NiSnCl6 (R3); rev-vdW-DF2; magnetic moment: 0.25 μB per atom
ordered Si<sub>0.5</sub>Ge<sub>0.5</sub> (R3m); PBE; volume: 22.0 Å3/atom